{"formula": "gaseous RuMe4", "case": "name: tetramethylruthenium", "xc": "binary-encounter-Bethe (BEB) theory on G0W0 levels//ωB97X-D3(BJ)", "remark": "not checked against measurements", "electron collisional ionisation rate coefficient in a Maxwellian plasma with kT_e = 2 eV [m³/s]": 9.9e-16, "electron collisional ionisation rate coefficient in a Maxwellian plasma with kT_e = 3 eV [m³/s]": 6.4e-15, "electron collisional ionisation rate coefficient in a Maxwellian plasma with kT_e = 5 eV [m³/s]": 3.5e-14, "electron collisional ionisation rate coefficient in a Maxwellian plasma with kT_e = 10 eV [m³/s]": 1.6e-13}
{"formula": "H_i in the interfacial region of Al2O3 on Si(001)", "case": "0.5 Å into the amorphous Al2O3 from interface 1, the upper (001) face of Si against Al2O3, bonded to 1 O at charge +1, bonded to 1 Al at charge -1", "xc": "r2SCAN", "remark": "one site in one model; its rebonding leaves an atom further out short of a bond; its depth differs with its charge; the same calculation in HSE06 missed its lab check", "effective correlation energy U for defect charge q = 0 [eV]": 0.09}
{"formula": "SrF2(111)", "case": "reaction Sr* + F* + CF3COOH(g) → Sr(CF3COO)* + HF(g) at a top Sr atom (originally bonded to 7 F), 1.29 nm² cell", "xc": "RPBE//r2SCAN+rVV10", "remark": "not checked against measurements", "reaction energy of the ligand's uptake [eV]": 0.33}
{"formula": "Zn substituting for Al at the coincidence interface of Al-terminated θ-CuAl2(001) with TiN(001)", "case": "one solute atom per 0.72 nm², matched at 1:4 surface cells, rotated by 0°, TiN strained by 0.3% and 0.3%", "xc": "r2SCAN", "remark": "this method missed its lab check; an idealized interface, with no sites tried inside the TiN", "Rice-Wang embrittlement energy per solute atom, signed negative for embrittlers and positive for cohesion enhancers, solute ending up on the CuAl2 fracture surface [eV]": -0.22, "change in Griffith work of interfacial separation due to the solute, per unit area, solute on the CuAl2 free surface after cleavage [J m⁻²]": -0.05}
{"formula": "non-crystalline In–Ga–Zn oxide with [In]:[Ga]:[Zn] = 1:4:1", "case": "O atom (bonded to 3 Ga at 1.85 to 1.91 Å), quenched structure 6, no defects", "xc": "HSE06 on r2SCAN geometries", "remark": "such values missed their lab check; a learned potential made the glass", "¹⁷O quadrupole coupling constant (C_Q) [MHz]": 7.26}
{"formula": "amorphous InGaZnO4 (cooled at 3 K/ps)", "case": "O atom (bonded to 1 In, 1 Ga and 1 Zn; 3.43 Å from the defect) at an O vacancy (charge +2; the missing O was bonded to 1 In and 1 Ga; nearest metals In at 2.3 Å, Zn at 2.9 Å, Ga at 3.1 Å, In at 3.2 Å and In at 3.3 Å)", "xc": "LAK on r2SCAN geometries", "remark": "such values missed their lab check; a learned potential made the glass; includes a lasting rearrangement of the glass", "¹⁷O quadrupole coupling constant (C_Q) [MHz]": 5.35}
{"formula": "RhSi", "sg": "P213", "case": "free-standing 1.3 nm diameter [111] nanowire, 84 atoms per repeat, as Rh42Si42, 300 K, current along the wire", "xc": "RPBE on rescaled r2SCAN geometries", "remark": "not checked against measurements; partly reconstructed from the ideal cut", "ballistic Landauer conductance at μ − EF = -0.2 eV [G₀]": 1.41, "ballistic Landauer conductance at μ − EF = -0.1 eV [G₀]": 1.74, "ballistic Landauer conductance at μ − EF = +0.1 eV [G₀]": 1.88, "ballistic Landauer conductance at μ − EF = +0.2 eV [G₀]": 1.75}
{"formula": "reaction Si2H6* → SiH3SiH2* + H* on Ni/Si-terminated NiSi(111) precovered with 1.9 (EtCp) per nm²", "case": "in-plane cell area 1.54 nm²", "xc": "harmonic transition-state theory on optB88-vdW//rev-vdW-DF2", "remark": "the same calculation in rev-vdW-DF2 missed its lab check on clean surfaces' barriers; any barrier to entering the layer is left out", "log₁₀ of the reaction probability per gas-surface collision at 300 °C, without blocking by the layer": -0.7}
{"formula": "h-BN", "sg": "P63/mmc", "case": "Al on B's site next to N on B's site, at the measured lattice, charge -1, spin 1/2, about C1 symmetry, nucleus: N with 3 B at 1.44 to 1.50 Å, 1.5 Å from the atom with the most spin", "xc": "r2SCAN on HSE06 geometries", "remark": "this charge is never the stable one; a lower, rearranged state exists", "CQ(¹⁴N) [MHz]": 0.81, "net spin within the atom's Voronoi cell [electrons]": 0.081}
{"formula": "gaseous AlF2(NH2)", "case": "name: amidodifluoroaluminium", "xc": "binary-encounter-Bethe (BEB) theory on G0W0 levels//ωB97X-D3(BJ)", "remark": "not checked against measurements", "total ionization cross section at an incident electron energy of 12 eV [Å²]": 0.106, "total ionization cross section at an incident electron energy of 15 eV [Å²]": 0.403, "total ionization cross section at an incident electron energy of 20 eV [Å²]": 1.70, "total ionization cross section at an incident electron energy of 30 eV [Å²]": 3.99, "total ionization cross section at an incident electron energy of 50 eV [Å²]": 6.24, "total ionization cross section at an incident electron energy of 70 eV [Å²]": 7.02}
{"formula": "threefold-coordinated Si atom with one dangling bond and three Si neighbours, near the interface between HfO2 and Si(001)", "case": "0.7 Å into the Si from interface 2, the lower (001) face of Si against HfO2, total charge 0, reaction: Si-H + HCl → Si-Cl + H2", "xc": "HSE06", "remark": "one path at one site in one model; not checked against measurements", "reaction energy referenced to isolated reactants, with the products fully separated [eV]": -0.69}
{"formula": "Si-I", "case": "Au–Ga complex (Au(Si)–Ga(Si)), net magnetization 1 μB (q = -1), 0 μB (q = -2)", "xc": "r2SCAN", "remark": "one charge would lose its carrier to a band; this method missed its lab check", "(-/2-) level relative to the valence band maximum [eV]": 0.91, "(-/2-) level's depth below the conduction band minimum [eV]": -0.14}
{"formula": "amorphous SiO2 with 4.1 F per nm²", "case": "C atom (bonded to 2 H, O and C; one of 3 alike) of intact adsorbed (3-aminopropyl)triethoxysilane, coverage 0.69 per nm²", "xc": "HSE06 ΔSCF on r2SCAN+rVV10 geometries", "remark": "its lab check passed, but had no case like this; one small patch, and a learned potential made the glass; the surface is metastable, as it has a lower form", "EB(C 1s) (adsorbate-free surface E_vac = 0, calibrated to one experimental line) [eV]": 292.54}
{"formula": "CH2OH/Ir(111) precovered with hfac at a density of 1.9 nm⁻²", "case": "1.61 nm² cell, hfac: hexafluoroacetylacetonate", "xc": "rev-vdW-DF2", "remark": "this method missed its lab check on clean surfaces", "energy of formation from CH4(g), H2O(g) and H2(g) [eV]": 0.77}
{"formula": "amorphous In-Ga-Zn oxide (In:Ga:Zn = 3:1:2)", "case": "O atom (neighbours Zn at 1.93 Å (which has 4 O), Zn at 2.11 Å (4 O), In at 2.18 Å (5 O), In at 2.33 Å (5 O); 2.49 Å from the defect) at an O vacancy (charge +2; the missing O was bonded to 1 In and 3 Zn; nearest metals Zn at 2.2 Å, In at 2.3 Å, Zn at 2.5 Å, Zn at 2.5 Å and Zn at 3.4 Å), 1 eV broadening, energy scale calibrated to ZnO's measured peak", "xc": "LAK with a full core hole on r2SCAN geometries", "remark": "not checked against measurements; a learned potential made the glass", "O K-edge XANES peak height (absolute cross section, peak 1 of 5) [Mb]": 0.83, "O K-edge XAS peak cross-section (peak 2 of 5) [Mb]": 0.88, "σ_abs at the 3rd of 5 O K-edge peaks [Mb]": 0.82, "O K-edge absorption cross section at the 4th of 5 peaks [Mb]": 0.51, "O K-edge absorption cross section at the 5th of 5 peaks [Mb]": 0.47}
{"formula": "β-Si3N4(0001) surface terminated with 6.0 NH2 and 6.0 NH per nm²", "case": "band of the antisymmetric Si-N stretch of N bonded to Hf and two Si (one mode per cell) at the reacting site after the step N-HfCl2(NH2)* + NH3 → N-HfCl(NH2)2* + HCl (earlier: HfCl4 binds at N-H and loses Cl as HCl, then NH3 replaces the grafted group's Cl with NH2, releasing HCl), in-plane cell area of 1.5 nm²", "xc": "r2SCAN+rVV10", "remark": "not checked against measurements; the product may have lower forms", "IR band intensity per simulation cell (electric field along the surface normal) [km/mol]": 61}
{"formula": "wurtzite Al0.67Sc0.33N(0001) capacitor with short-circuited Mo(110) electrodes", "case": "8 cation planes thick, ordered alloy with zigzag chains of the rarer cation, at +1% biaxial strain, bcc Mo strained to fit the film, abrupt single-domain model", "xc": "HSE06 band edges on the r2SCAN+rVV10 line-up", "remark": "this method missed its lab check", "n-type SBH (polarization away from the interface) [eV]": 1.26, "electron Schottky barrier height with polarization pointing toward the interface [eV]": 1.58, "hole injection barrier at the electrode from which the polarization points away [eV]": 2.73, "Φp (P pointing toward the interface) [eV]": 2.42}
{"formula": "clean monoclinic ZrO2(-111) slab", "case": "C atom (bonded to 3 H and In; C-In 2.16 Å) of intact adsorbed InMe3, areal coverage of 0.75 per square nanometer", "xc": "PBEsol ΔSCF on r2SCAN+rVV10 geometries", "remark": "not checked against measurements", "shift in carbon 1s binding energy from that of carbon bonded to 3 H and In in trimethylindium vapour [eV]": -1.03}
{"formula": "splitting of surface-bound SiClCH3 into surface-bound SiCH3 and one chlorine adatom on the silicon/titanium-terminated (131) face of C54 TiSi2 (a-axis shortest, c-axis longest)", "xc": "optB88-vdW//rev-vdW-DF2", "remark": "the same calculation in rev-vdW-DF2 missed its lab check", "forward barrier Ea,fwd, referenced to the adsorbed reactant [eV]": 0.03}
{"formula": "aqueous reaction HOCl + H16Si10 (SMILES [SiH2]1[SiH]2[SiH2][SiH]3[SiH2][SiH]1[SiH2][SiH]([SiH2]2)[SiH2]3) → HCl + H16OSi10 (SMILES O[Si]12[SiH2][SiH]3[SiH2][SiH]([SiH2][SiH]([SiH2]3)[SiH2]1)[SiH2]2)", "case": "1 M in pure H2O, no dissociation, no explicit solvent waters", "xc": "DLPNO-CCSD(T)/CBS//B3LYP-D4 plus ωB97M-V/SMD solvation", "remark": "checked against only a few measurements", "change in Gibbs energy on reaction at 25 °C [kJ mol⁻¹]": -313.8}
{"formula": "all-amorphous Al2O3-on-In3GaZn2O8 stack", "case": "O atom (bonded to 3 Al at 1.83 to 1.93 Å; 4.7 Å from the defect's centre; 4.0 Å into the amorphous Al2O3 from the interface) at an O vacancy (charge +2; 0.4 Å into the amorphous Al2O3 from the interface) in a stack", "xc": "PBEsol ΔSCF on HSE06 geometries", "remark": "atoms' shifts narrowly missed their lab check; one small model of the interface; includes a wider rearrangement of the stack; not converged with the cell's size", "O 1s core-level shift with respect to the mean binding energy in the interior of a-Al2O3 without the defect [eV]": 0.88, "initial-state part of ΔEB(O 1s) w.r.t. the mean EB of interior sites in amorphous Al2O3 with the defect absent [eV]": 1.04}
{"formula": "phosphorus in place of an tantalum atom in amorphous Ir45Ta55", "case": "averaged over sites", "xc": "PBEsol on r2SCAN geometries", "remark": "not checked against measurements; a learned potential made the glass; only 1 site gave a value; sites were chosen for an easy hop of the host's atom", "vacancy binding energy, Eb, with a neighbouring Ta vacancy (positive if attractive) [eV]": -0.57}
{"formula": "reactant complex of the gas-phase insertion Pt(MeCp)(CH3)3 + SiHCl → Pt(SiHClCH3)(MeCp)(CH3)2", "case": "total electron spin 0", "xc": "ωB97X-D3(BJ)", "ΔS with respect to the free reactants at 298 K and 1 bar [J/(mol K)]": -198.1, "Hirshfeld charge of the first reactant fragment [e]": 0.24}
{"formula": "a-InGaO (In:Ga = 3:1)", "case": "O atom (bonded to 4 In; 3.56 Å from the defect) (the lower in coupling of 2 such) at an O vacancy (charge 0; the missing O was bonded to 2 In and 1 Ga; nearest metals In at 1.9 Å, In at 2.1 Å, Ga at 2.1 Å, In at 3.4 Å and In at 3.5 Å)", "xc": "r2SCAN", "remark": "such values missed their lab check; a learned potential made the glass; it may ionize in a larger cell", "¹⁷O quadrupole coupling constant (C_Q) [MHz]": -2.39, "η (EFG)": 0.26}